| formula | space group | system | functional | true stress σ at a tensile strain of 15% [GPa] | true stress σ at a tensile strain of 15.6% [GPa] |
|---|---|---|---|---|---|
| AlN | No. 186 | periodically ordered alloy containing 1 Ga_Al per 8 Al lattice sites, B4 parent lattice, cell formula Al7GaN8, cell symmetry P3m1, total charge 0, tensile axis [0001], uniaxial stress conditions | RPBE | 33.9 | 33.6 |